Simulation summary

When a (010) surface slab of Pd6Cu5Ge (about 13 Å thick (on the ordered crystal's own axes), with Ni for the outermost Cu) is calculated with HSE06, the net magnetic moment μ is 0.18 μ_B/atom.
When monoclinic Ti2IrGe2 (C2/m, no. 12) is calculated with HISS, the calculated E_g is 0.00 eV.
We ran r2SCAN+D3(BJ) on a two-dimensional (2D) nanosheet of monoclinic SnZrBr6 (C2/m, no. 12) (2 layers) (remark: doubtful) and found that its effective mass of electrons is 0.78 m0.
We ran PBEsol on orthorhombic YbNi2AsP (Fmm2, no. 42) (remark: doubtful: it relaxed to a cell whose proportions differ from the given one's by over 8%) and found that its density of states N(E) averaged over approximately E_F ± 0.4 eV is 1.985 states/eV per atom, its Hill shear modulus is 64.64 GPa, its Young's modulus (Voigt–Reuss–Hill average) is 166.3 GPa, its E_mix (ref. YbNi2P2 and YbNi2As2, both I4/mmm) is 8.312 meV per atom, its polycrystalline Poisson's ratio ν (Hill average) is 0.286 and its longitudinal sound velocity v_l (polycrystalline) is 4.865 km/s.
We ran r²SCAN on cubic NaRaIrH6 (F-43m, no. 216) and found that its calculated E_g is 3.55 eV.
When Sr3Al3SiGeNbO14 (P3) is calculated with HSE06, the calculated E_g is 5.61 eV.
We ran HSE12s on rhombohedral ordered CdS0.2Se0.6Te0.2 (R3m, no. 160) and found that its calculated E_g is 0.85 eV.
When substitutional Al on the In site in hexagonal HfAuIn (P-6m2, no. 187) (1 in 12) is calculated with PET-OMat-S (machine-learned potential), the substitution energy E_sub is -0.78 eV.